Q: What does DFT-HSE06 give for Al_Ge in alpha-quartz GeO₂ (lowest formation energy configuration for each q) (remark: the supercell may bias an open shell's anisotropy; not checked against measurements)?
A: The change in defect formation energy at -1.5% volumetric strain under hydrostatic deformation, charge state 0 is 14 meV, the change in defect formation energy at +1.5% volumetric strain under hydrostatic deformation, charge state 0 is -17 meV, the formation enthalpy change of the defect in charge state 0 with -2% equibiaxial strain in the (001) plane is 38 meV, the formation enthalpy change of the defect in charge state 0 with +2% equibiaxial strain in the (001) plane is -47 meV, the strain-induced shift in formation energy for the lowest-energy defect orientation, uniaxial stress along [100], -1% strain, q = 0 is -2 meV and the strain-induced shift in formation energy for the lowest-energy defect orientation, uniaxial stress along [100], +1% strain, q = 0 is -15 meV.